DFT-r2SCAN predicts that orthorhombic SnGe2Se2Te (110) (Cmc21) (11.4 Å slab) has a surface energy of 0.08 J/m².
Experimentally, Cu0.6Au0.4 (alloy) has a mean surface energy of 0.93 J/m² (1123 K). DFT-HSE06 predicts that rhombohedral Au2Cu3 (0001) (R-3m) (7.1 Å slab) (remark: doubtful: it includes the strain energy of another functional's geometry) has a surface energy of 1.20 J/m².
PET-OMAD-S (machine-learned potential) predicts that tetragonal YTe2 (100) (P4/nmm) (15.3 Å slab) has a surface energy of 0.47 J/m².
SOGGA predicts that the (101) surface of CaRhAsF (P4/nmm) (10.8 Å film) (remark: doubtful: it includes the strain energy of another functional's geometry) has a surface energy of 0.89 J/m².